Computed values

| crystal | symmetry | system | functional | result |
|---|---|---|---|---|
| Lu-Ir-Al compound LuIrAl | P-62m | substitutional Sn impurity at the Al site (Sn_Al), 11.1% Sn | rev-vdW-DF2 | near-Fermi-level density of states (DOS, window half-width ≈ 0.4 eV) 0.523 states/eV per atom |
| Fe5Al8 | I-43m | Pd substituting for Fe (12-fold site), 1 in 10 | r²SCAN | substitution energy -0.64 eV |
| Au-Sn-Bi compound Au3SnBi3 | R-3 | (10-11) slab, 13.6 Å film | GGA-PBEsol | mean nearest-neighbour distance 2.809 Å; z_max − z_min of the slab's atomic positions 11.40 Å; separation of the closest pair of atoms 2.746 Å |
| SrY3Zn4 | P4/mmm | neutral Sr vacancy, 32-atom cell | r²SCAN | maximum atomic displacement in the host lattice 0.242 Å |